DFT results

With rev-vdW-DF2, we obtain for In5PAs4 in I-4 a calculated band gap of 0.00 eV.
With rVV10, we obtain for Sn₂PtS₃Se₃ in Cm, No. 8 (remark: doubtful) a mean electron effective mass of 0.58 electron masses.
With rVV10, we obtain for W₂OF₈ in C2/m, No. 12 (+3.6% biaxial strain in the (001) plane) a calculated band gap of 0.00 eV.
Calculations on Sc₂InGaN₄ in C2/m, No. 12 with DFT-r2SCAN yield a lowest optical phonon at the zone centre (negative if imaginary) of 111.0 cm⁻¹, a mean electronic relative permittivity of 8.119 and a long-wavelength refractive index (mean over directions) of 2.849.
With SevenNet-l3i5 (machine-learned potential), we obtain for Cs₃KLi₄O₄ in P1, No. 1 a volume of 25.8 Å³ per atom.
Calculations on MgZnCdSe₃ in P1, No. 1 with DFT-r2SCAN yield a lowest optical phonon at the zone centre (negative if imaginary) of 43.76 cm⁻¹.
With DFT-PBEsol, we obtain for Cs₂AsOF₅ in I4mm, No. 107 a static dielectric constant of 5.9.
Calculations on WPt₃Zn₂ in P4/mmm, No. 123 with r2SCAN+D3(BJ)-ATM yield a density of states within about 0.2 eV of the Fermi level of 0.389 states/eV per atom.
With r2SCAN+D3(BJ), we obtain for InGaS₂Se in Cmc2₁, No. 36 a lattice constant a of 3.846 Å, a lattice constant b of 19.53 Å, a lattice constant c of 6.212 Å, a density of 4.663 g/cm³, a mean distance to the nearest neighbour of 2.352 Å and a shortest distance from S to its first shell of neighbours of 2.230 Å.
Calculations on ilmenite-type calcium stannate (-1% biaxial strain in the (0001) plane) with DFT-r2SCAN yield an energy relative to the unstrained cell of 2.613 meV/atom and a mean in-plane stress, positive in tension of -3.154 GPa.
Calculations on CGe₂Si₅ in I-42m, No. 121 (+0.75% shear strain between [110] and [001]) with PBEsol+D3(BJ) (remark: doubtful: the gap is so narrow that the bands may be crossed or inverted) yield a calculated smallest direct gap of 0.200 eV.
Calculations on lithium hexahydridoplatinate(IV) (Li₂PtH₆) in Fm-3m, No. 225 (+3.6% biaxial strain in the (001) plane, other dimensions held) with DFT-r2SCAN yield a static dielectric constant of 17.7.
Calculations on Sc₄PSb₃ in Cmmm, No. 65 with DFT-HSE06 yield a bulk modulus of 78 GPa.
Calculations on La2Zn2AlGa in Cm with DFT-r2SCAN yield a volume of 22.7 Å³ per atom.
Calculations on AuAlS₂ in C2/c, No. 15 (+1.5% biaxial strain in the (001) plane) with evGW0@PBEsol yield a calculated band gap of 1.39 eV.
With DFT-r2SCAN, we obtain for LiHfIrGe in F-43m, No. 216 (+3% shear strain between [001] and [110]) a lowest optical phonon at the zone centre (negative if imaginary) of 152.2 cm⁻¹, a mean electronic relative permittivity of 15.55 and a long-wavelength refractive index (mean over directions) of 3.943.